Computed values

SCAN+rVV10 predicts that francium cesium platinum hydride (FrCsPtH$_{2}$) in I4mm has an average volume per atom of 25.8 Å3/atom.